Computed values

Compound	Space group	System	Functional	Remark	Result
gaseous MoCpCl2⁻	-	triplet, anion of: dichloro(cyclopentadienyl)molybdenum	ωB97X-D3(BJ)	-	shortest Mo-C distance (center to ligand) 2.206 Å; longest Mo-C distance (center to ligand) 2.303 Å; shortest Mo-Cl distance (center to ligand) 2.392 Å; longest Mo-Cl distance (center to ligand) 2.415 Å; Cl-Mo-Cl angle 97 degrees; smallest Cl-Mo-Cp angle 130 degrees
the third transition state in the aqueous cleavage of the Si-N bond of SiF3-NH2 (a cluster model of silicon nitride) by HF2⁻	-	3 further explicit waters, etchant at 1 mol/L, associative path; at this point: Si-O forms	ωB97M-V/SMD//B3LYP-D4	-	Si-N Wiberg bond order (bond to the leaving group) 0.50; intrinsic atomic orbital charge on the central Si 2.06 e; intrinsic atomic orbital charge on the leaving N -0.80 e; Si-O Wiberg bond order (forming bond) 0.05
gaseous RuH2	-	name: ruthenium dihydride	binary-encounter-Bethe (BEB) theory on Hartree-Fock orbitals with an ωB97M-V threshold	not checked against measurements; Hartree-Fock's electronic state may differ from DFT's	electron-impact ionization rate coefficient (Maxwellian electrons, kT = 2 eV) 4e-16 m³/s; electron-impact ionization rate coefficient (Maxwellian electrons, kT = 3 eV) 2.7e-15 m³/s; electron-impact ionization rate coefficient (Maxwellian electrons, kT = 5 eV) 1.4e-14 m³/s; electron-impact ionization rate coefficient (Maxwellian electrons, kT = 10 eV) 6.2e-14 m³/s
tantalum	Im-3m	Os replacing Ta at the peak of the γ-surface path for a 1/2[1-11] displacement on (110)	PBEsol on r²SCAN geometries	not checked against measurements	segregation energy (on the site nearest the fault plane, negative if bound) 0.342 eV; segregation energy (on the lowest site near the fault, negative if bound) 0.012 eV
wurtzite beryllium oxide	-	C_O defect	r²SCAN with HSE06 band edges	an unsure finite-size correction; the host's gap may be too narrow	transition level above valence band (+4/+3) 1.66 eV; transition level below conduction band (+4/+3) 7.91 eV
formation of cyclo[CH2CH2CHCHCH]* and H* from cyclo[CH2CH2CH2CHCH]* on the Si termination of IrSi(011) (lattice constants b < a < c)	-	-	harmonic transition-state theory on optB88-vdW//rev-vdW-DF2	the same calculation in rev-vdW-DF2 missed its lab check on barriers	log10 of the forward rate constant in s⁻¹ (200 °C) 6.7; log10 of the forward rate constant in s⁻¹ (300 °C) 7.9; log10 of the forward rate constant in s⁻¹ (400 °C) 8.8; log10 of the backward rate constant in s⁻¹ (300 °C, per site at unit coverages) 6.6; log10 of the reaction probability per collision from the gas (300 °C) -0.2
polar orthorhombic (Pca21) Hf0.5Zr0.5O2 with Sb on 12.5% of the cation sites and compensating vacancies on 3.12% of the O sites	-	stress-free, one quasi-random Hf14Zr14Sb4O62 cell, uniform polarization reversal with oxygen crossing the cation planes, through Pbcm	r²SCAN+rVV10	not checked against measurements	switching barrier 169.7 meV per formula unit; energy of the reversed state relative to the start, with the dopants left in place 34.9 meV per formula unit; spontaneous polarization (half the charge switched along c) 75.4 μC/cm²
gas-phase silylation Ni(acac)2 + SiH4 → Ni(SiH3)(acac) + Hacac	-	Hacac: acetylacetone (enol), acac: acetylacetonate	ωB97M-V//ωB97X-D3(BJ) (ωB97X-V for some structures)	-	Eckart tunneling factor at the highest transition state (100 °C) 1; Eckart tunneling factor at the highest transition state (200 °C) 1; Eckart tunneling factor at the highest transition state (300 °C) 1; Eckart tunneling factor at the highest transition state (400 °C) 1
TiCl4 on bare tetragonal rutile SnO2(110)	-	coverage 0.78 per nm², reacted: split into TiCl3 (on O and Sn) and Cl (on Sn), 1 Ti-Cl bond opened	r²SCAN+rVV10	not checked against measurements; depends on the slab's thickness; other products may be lower	reactive adsorption energy from the gas (negative if exothermic) -3.74 eV
Co at the Σ7 (111) twist grain boundary in fcc Cu	-	one solute atom per 1.16 nm²	RPBE	only its sign in r2SCAN was checked against measurements	Rice-Wang change in the work of separation per solute atom (negative if embrittling) (solute at its most stable site on either fracture surface) 0.01 eV
B-niobium pentoxide	C2/c	H_O defect, 8f position, 2-fold Nb coordination at mean distance 1.94 Å, μi set to the elemental phases	rev-vdW-DF2 with HSE06 band edges	not checked against measurements	formation energy with Fermi level in mid gap 3.00 eV; most stable charge with Fermi level in mid gap 1 e
bare RuO2(110)	-	H2 adsorbed, 1.18 nm² cell	r²SCAN+rVV10	r2SCAN+rVV10's magnetism here may be an artefact	molecular adsorption energy (negative if bound) -0.49 eV
a-In–Ga–Zn–O with cation ratio In:Ga:Zn = 2:1:2	-	O atom (bonded to 2 In, 1 Ga and 1 Zn; 3.92 Å from the defect) at an O vacancy (charge 0; the missing O was bonded to 3 In and 1 Ga; nearest metals Ga at 1.8 Å, In at 2.0 Å, In at 2.4 Å, In at 2.5 Å and Ga at 3.5 Å)	LAK on r²SCAN geometries	such values missed their lab check; a learned potential made the glass; the sign means little, as η is near 1	quadrupole coupling C_Q of ¹⁷O 0.97 MHz
gaseous NiPr	-	name: isopropylnitrene	ωB97M-V without VV10//ωB97X-D3(BJ)	not checked against measurements	mean static electronic polarizability 6.91 Å³
SrAg2Si2	I4/mmm	-	r²SCAN + SOC	not checked against measurements	squared Drude plasma energy (along a) 25.1 eV²; squared Drude plasma energy (along c) 35.7 eV²
gaseous ZrCp(NMe2)	-	name: (cyclopentadienyl)(dimethylamido)zirconium	PBE0-D3(BJ)//ωB97X-D3(BJ)	not checked against measurements; a ground state's spin is unsure	adiabatic electron affinity 0.36 eV; anion vertical detachment energy 0.37 eV